At the DFT-r2SCAN level, the tin silicide SnSi5 (space group Cmc21) shows an atomic volume of 23.7 Å^3/atom. At the r²SCAN+D4 level, BaLuO6I (space group P312) shows a static ε_r of 10.3. At the MACE-MPA-0 (machine-learned potential) level, Se4 Sn7 Te3 (space group R3m) shows a lowest zone-center optical phonon frequency (negative if imaginary) of 13.09 cm-1. According to MACE-MPA-0 (machine-learned potential), C1 Nb1 Si1 Zr1 (space group P63mc) has an atomic volume of 15.0 Å^3/atom. According to MS1, Ga2 Se2 Te1 (space group I41md) (+3% biaxial strain parallel to (100)) has a strain energy per atom of 9.624 meV atom⁻¹ and an average of the two in-plane principal stresses (tension taken as positive) of 1.463 GPa. At the DFT (LDA) level, cadmium gallate (CdGa2O4) (space group P-42m) shows an atomic volume of 13.6 Å^3/atom. At the DFT (LDA) level, intermetallic FeIr3 (space group P4/mmm) (+2.25% biaxial strain parallel to (001)) shows an average DOS within approximately ±0.4 eV of the Fermi level of 1.170 states/eV per atom and a maximum spin magnetic moment on a single atom of 1.998 μ_B. According to DFT-PBEsol, CsKPH (space group P3m1) has a ΔH_f of -0.31 eV per atom.